First-principles data

compound & symmetry & theory & remark & total magnetic moment per atom [μ_B/atom] \\
\hline
TlAgV2O6 & C2/c & HSE06 & - & 0.00 \\
Ca2NdNbO6 & P21/c & r2SCAN & 4f moments left out & 0.00 \\
AsN9 & No. 14 & r²SCAN+rVV10 & - & 0.00 \\
HfTiC & No. 12 & PBEsol & - & 0.00 \\
TiW17Se36 & P-6m2 & HSE06+D3 & the magnetic order is undecided & 0.02 \\
PbGe3Se4 & No. 6 & r²SCAN+rVV10 & - & 0.00 \\
K2Al2Sb2O7 & P-3m1 & r2SCAN & - & 0.00 \\
wolframite-type scandium orthotantalate & - & HSE06 & - & 0.00 \\